DFT results

beta-Ga2O3 (space group C2/m) by r2SCAN meta-GGA → shortest O–neighbor distance in the first coordination shell 1.834 Å, longest O–neighbour distance in the first coordination sphere 2.076 Å
NbCrSr2O6 (space group C2/m) by HSE06 hybrid DFT (remark: not the ground state) → shortest O–neighbor distance in the first coordination shell 1.969 Å, longest O–neighbour distance in the first coordination sphere 1.977 Å
α-O by HSE06+D3 → shortest O–neighbor distance in the first coordination shell 1.209 Å, longest O–neighbour distance in the first coordination sphere 1.209 Å